| crystal | space group | system | functional | remark | result |
|---|---|---|---|---|---|
| CsPbF3 | R3c | - | LAK | - | calculated smallest direct gap 4.221 eV |
| Ni₆CoMn | P4/mmm, tetragonal | - | GGA-PBEsol | - | formation energy -0.03 eV per atom |
| lead metatantalate | R3, rhombohedral | - | HSE06@PBE | - | calculated smallest direct gap 4.929 eV |
| nitratine (NaNO3) | R-3c | at 6 GPa | GGA-PBEsol | doubtful | electron effective mass 2.61 electron masses |
| Mo2SSe3 | P-6m2 | +1.5% biaxial strain in the (0001) plane | PET-MAD-S 1.6+D3(BJ) (machine-learned potential) | - | energy relative to the unstrained cell 5.354 meV/atom; mean in-plane stress, positive in tension 2.804 GPa |
| AlGa₅P₄As₂ | Cm, monoclinic | (100) biaxial strain, ε = -1.5% | PBEsol+SOC | - | calculated band gap 1.15 eV |
| ZnNaP | P4/nmm, tetragonal | - | HSE | - | calculated band gap 1.81 eV |
| Ni₈PtFe₃ | Pmmm, orthorhombic | (100) biaxial strain, ε = -3% | GGA-PBEsol | - | magnetic moment 1.17 μB per atom |